Simulation summary

With hybrid DFT (HSE06), we obtain for Y2AuPt3 [P4mm] a calculated band gap of 0.00 eV.
Calculations on Mn2CoPdNi2 [P4/mmm] (at 4 GPa) with DFT-PBEsol yield a density of states within about 0.2 eV of the Fermi level of 1.099 states/eV per atom, a spin polarisation near the Fermi level of -63.29 % and a largest spin moment on one atom of 3.479 μB.